Calculated properties

| crystal | system | theory | e²qQ/h for ⁶⁹Ga [MHz] | η_Q | Voronoi spin population of the atom [electrons] | integrated s spin density inside the atomic PAW sphere [electrons] | p-orbital spin population in the atom's PAW sphere [electrons] | d-orbital spin population in the atom's PAW sphere [electrons] |
|---|---|---|---|---|---|---|---|---|
| GaN | Be-Fe pair (Be(Ga)–Fe(Ga)), charge -1, spin 5/2, about C1 symmetry, nucleus: Ga with 4 N at 1.95 Å, 3.17 Å from the atom with the most spin | HSE06 | 2.40 | 0.56 | 0.008 | 0.002 | 0.004 | 0.003 |